Computed values

According to r²SCAN, ordered SnSe0.75Te0.25 in P4mm (fixed Pb4Se3Te cell) (remark: doubtful: the gap is so narrow that the bands may be inverted) has an electron band mass of 0.16 m_e.
According to LDA, NbNaSe2 in P63/mmc (ε_biax = +2.4% in the (0001) plane) has an electron band mass of 0.58 m_e.
According to AM05, NbLaBa2O6 in C2/m (ε_biax = +1.5% in the (010) plane) has an electron band mass of 0.76 m_e.
At the rev-vdW-DF2 level, Mg3GeO4 in Cm shows an electron band mass of 0.46 m_e.
At the PBEsol level, tetragonal barium titanium oxide (uniaxial [001] strain of -3%) shows an electron band mass of 0.61 m_e. In the lab, BaTiO3 (P4mm) shows an electron mass of 6.5 m_e (n-type).
According to GFN1-xTB (tight binding), SnSi4C5 in R3m (+0.75% shear strain between [1-100] and [0001]) has an electron band mass of 0.67 m_e.
According to PBEsol, SnGe2SiO8 in P3 (5 GPa) has an electron band mass of 0.68 m_e.
At the r²SCAN level, GaRbO2 in Fd-3m (ε_biax = +2% in the (001) plane) shows an electron band mass of 0.33 m_e.